Simulation summary

GGA-PBEsol predicts that the (11-20) CuPt-ordered GaP0.5As0.5 surface (9.8 Å thick film) has an ionization energy of 5.10 eV.
vdW-DF predicts that a (100) film of Ga2Al3As5 (about 8 Å thick ({110} on the underlying cubic axes), with Sb for the outermost As) has an ionization energy of 4.55 eV.